Calculated properties

Calculations on InAlB$_2$Sb$_4$ (No. 8) (-3% biaxial strain in (001), no Poisson relaxation) with GGA-PBEsol yield a mean nearest-neighbour (NN) spacing of 2.358 angstrom, a shortest bond length from Sb to its first coordination sphere of 2.229 angstrom and a longest Sb–X distance (X = first-shell neighbor) of 2.657 angstrom.
With PBE+D3(BJ), we obtain for Bi$_2$Te$_3$ (bismuth(III) telluride) (No. 166) (+2% biaxial strain in (0001), no Poisson relaxation) a mean nearest-neighbour (NN) spacing of 3.130 angstrom, a shortest bond length from Bi to its first coordination sphere of 3.094 angstrom and a longest Bi–X distance (X = first-shell neighbor) of 3.274 angstrom.
Calculations on MgPb2Zn3Se6 (P31m) (on the lattice of MgCd2Zn3Se6) with DFT-LDA yield a mean nearest-neighbour (NN) spacing of 2.433 angstrom and a mean bond length between the Pb site and its 4 nearest neighbours of 2.777 angstrom.
Calculations on HfZrTi$_2$O$_8$ (No. 47) (+2% biaxial strain in (001), no Poisson relaxation) with GGA-PBE yield a mean nearest-neighbour (NN) spacing of 2.048 angstrom, a shortest bond length from O to its first coordination sphere of 2.031 angstrom and a longest O–X distance (X = first-shell neighbor) of 2.174 angstrom.
With GGA-PBEsol, we obtain for LaB$_6$ (lanthanum hexaboride) (No. 221) (cell parameters taken from GdB$_6$) a mean nearest-neighbour (NN) spacing of 1.825 angstrom and a mean bond length between the La site and its 24 nearest neighbours of 3.004 angstrom.
With GGA-PBEsol, we obtain for Zr$_2$Ta$_3$C$_5$ (No. 12) (+2.25% biaxial strain in (001), no Poisson relaxation) a mean nearest-neighbour (NN) spacing of 2.249 angstrom, a shortest bond length from C to its first coordination sphere of 2.228 angstrom and a longest C–X distance (X = first-shell neighbor) of 2.358 angstrom.
With GGA-PBEsol, we obtain for Ca$_5$OS$_4$ (No. 139) (cell parameters taken from Pb$_5$OS$_4$) a mean nearest-neighbour (NN) spacing of 2.695 angstrom and an avg. 1NN shell distance (Ca site) of 2.849 angstrom.
Calculations on PdNiSi2 (Pmc21) (+2% uniaxial strain along [001], other dimensions held) with GGA-PBEsol yield a mean nearest-neighbour (NN) spacing of 2.337 angstrom, a shortest bond length from Pd to its first coordination sphere of 2.408 angstrom and a longest Pd–X distance (X = first-shell neighbor) of 2.837 angstrom.